First-principles data

Task: estimate the r2SCAN result for La on Zr's site next to Si on Hf's site in HfZrO4 (Pc) (polar orthorhombic phase, Hf and Zr in alternate (001) planes, charge -1).
Answer: QTAIM charge of a single Zr atom 3.9 Å away from the defect centre 2.69 e, QTAIM charge of a single O atom 4.0 Å away from the defect centre -1.29 e, QTAIM charge of a single O atom 4.1 Å away from the defect centre -1.33 e, QTAIM charge of a single Hf atom 4.6 Å away from the defect centre 2.65 e and QTAIM charge of a single Zr atom 4.9 Å away from the defect centre 2.66 e

Task: estimate the r2SCAN result for vacancy-assisted zirconium migration in Ni2Al3 (P-3m1) (substitutional on the Al site, paired with V_Al).
Answer: Bader charge on Zr at the saddle point 1.47 e, local magnetic moment on Zr in the transition state 0 μB, relaxation volume ΔV_rel at the transition state 7.1 Å^3, minimum Zr-Ni distance at the transition state 2.46 Å and minimum Zr-Al distance at the transition state 2.85 Å

Task: estimate the r2SCAN on r2SCAN+rVV10 geometries result for a surface Zr atom (bonded to 6 O, and to I of the adsorbate; 1.3 Å below the adsorbate-free surface's top heavy atom) beside reacted HI (split into I (on Zr) and H (on O)) on bare monoclinic-phase ZrO2 (-111) substrate (at a coverage of 0.75/nm²) (remark: other products may be lower).
Answer: ground-state Bader charge of Zr 2.59 e and final-state Bader charge of Zr, including the core-hole charge 2.57 e

Task: estimate the r2SCAN on r2SCAN+rVV10 geometries result for a Zr atom (in C6H18N3Zr; bonded to 3 N, and to 3 O of the surface) of the adsorbed product of the step O-H* + Zr(NMe2)4 → O-Zr(NMe2)3* + HNMe2 on am-HfO2 with a surface OH concentration of 6.7 per nm² (at a coverage of 0.84/nm²) (remark: one small patch, and a learned potential made the glass; the product may have lower forms).
Answer: ground-state Bader charge of Zr 2.46 e, final-state Bader charge of Zr, including the core-hole charge 2.40 e and extra electrons in the adsorbate's Bader volumes with the core hole relative to the ground state (overestimate of charge transfer) 0.27

Q: What does r2SCAN on r2SCAN+rVV10 geometries give for a Zr atom (in Cl3Zr; bonded to 3 Cl, and to 2 F and O of the surface) of reacted ZrCl4 (split into Cl3F2Zr (with F2 from the slab, on O and Zn) and Cl (on Zn)) on wurtzite ZnO(10-10) face after fluorination to 11.9 F atoms per nm² (at a coverage of 0.75/nm²) (remark: the surface is metastable, as it has a lower form; other products may be lower; less sure, as electrons probably drifted into a level that the hole pulls down)?
A: The final-state Bader charge of Zr, including the core-hole charge is 2.57 e and the extra electrons in the adsorbate's Bader volumes with the core hole relative to the ground state (overestimate of charge transfer) is 0.53.

Q: What does r2SCAN give for an extra Zr atom in amorphous Ir45Ta55 (relaxed from the largest voids, mean over sites) (remark: a learned potential made the glass)?
A: The Q_B(Zr) at the TS of the lowest-E_a hop is 1.44 e, the Bader atomic volume of Zr at the saddle point of the lowest-barrier jump is 13.5 Å^3, the atomic magnetic moment of Zr at the saddle of the minimum-barrier hop is 0 μB and the nearest-neighbor distance of Zr at the saddle point of the lowest-barrier hop is 2.60 Å.

Task: estimate the r2SCAN on r2SCAN+rVV10 geometries result for a Zr atom (in a molecule with no bond to the surface; bonded to 4 N) of intact adsorbed Zr(NMe2)4 on (101)-oriented α-cristobalite SiO2 with surface concentrations of 2.4 × 10¹⁴ OSi(CH3)3/cm² and 2.4 × 10¹⁴ OH/cm² (at a coverage of 0.61/nm²) (remark: one of several forms of this termination).
Answer: ground-state Bader charge of Zr 2.33 e, final-state Bader charge of Zr, including the core-hole charge 2.23 e and extra electrons in the adsorbate's Bader volumes with the core hole relative to the ground state (overestimate of charge transfer) 0.06

Task: estimate the r2SCAN result for an extra Zr atom in amorphous Ru80P20 (relaxed from the largest voids, mean over sites) (remark: a learned potential made the glass).
Answer: Q_B(Zr) at the TS of the lowest-E_a hop 1.62 e, Bader atomic volume of Zr at the saddle point of the lowest-barrier jump 12.5 Å^3, atomic magnetic moment of Zr at the saddle of the minimum-barrier hop 0 μB and nearest-neighbor distance of Zr at the saddle point of the lowest-barrier hop 2.52 Å